At the DD-PBE0 on HSE06 geometries level, a Sc–Ta defect pair (Sc_Zr–Ta_Zr) in monoclinic zirconium dioxide (P21/c, #14) (charge -1, spin 1/2, about C1 symmetry, nucleus: O with 3 Zr at 2.15 to 2.27 Å and 1 Ta at 2.16 Å, 2.16 Å from the atom with the most spin) shows a ¹⁷O A_iso of 0.84 MHz, an A_dip(¹⁷O) (A∥ = A_iso + 2A_dip) of -3.72 MHz, an oxygen-17 quadrupole coupling constant (QCC) of -1.11 MHz and a net spin within the atom's Voronoi cell of 0.038 electrons.
According to r2SCAN, bulk diffusion of Ta in fcc Rh (remark: this method missed its lab check) has a diffusion barrier of the Ta_RhV_Rh pair of 2.01 eV.